DFT results

DFT-PBEsol run on Pd4CuIn (space group P3m1) finished: bulk elastic modulus = 158 GPa
HSE06+D3(BJ) run on Zr3S2Se4 (space group P-3m1, no. 164), (0001) biaxial strain, ε = -1% finished: calculated lowest direct bandgap = 1.303 eV, E_strain = 2.304 meV/atom, avg. in-plane stress (+ = tension) = -1.640 GPa
DFT-PBEsol run on AgCu3 (space group I4/mmm, no. 139) finished: average volume per atom = 12.7 Å^3/atom
LAK run on SnHgCs2S4 (space group C2, no. 5) finished: electron band mass = 0.43 m_0
DFT-HSE06 run on Ti3Ru4Cu (space group Pmmm), on the lattice of Ti3Ru4Al finished: calculated band gap = 0.00 eV
PET-OMat-S (machine-learned potential) run on In3Sc6Cd2Mg (space group C2/m, no. 12) finished: bulk elastic modulus = 64 GPa
DFT-r2SCAN run on TeSO6 (space group R-3, no. 148), in the unit cell of TeSeO6 finished: average nearest-neighbor distance = 1.728 Å, average of the 6 shortest interatomic distances from the S site = 1.691 Å
LAK run on LiBaTlSb2 (space group I-4m2) finished: density of states within about 0.2 eV of the Fermi energy = 0.161 states/eV per atom
DFT (LDA) run on InTl2ScCl6 (space group R3, no. 146) finished: electron band mass = 1.26 m_0
r2SCAN+D3(BJ) run on Sr2TeBr2 (space group R-3m, no. 166) finished: heat of formation = -2.36 eV/atom
SevenNet-0 (machine-learned potential) run on Mo5Sc (space group C2/m, no. 12), (001) biaxial strain, ε = +1.5% finished: lowest optical phonon frequency at Γ (imaginary shown as negative) = 48.17 cm⁻¹
DFT-r2SCAN run on Ga2AlInAs3Sb (space group Cm), +1% biaxial strain in the (100) plane finished: longest Al–neighbour distance in the first coordination sphere = 2.631 Å, lattice strain perpendicular to the (100) planes = -0.480 %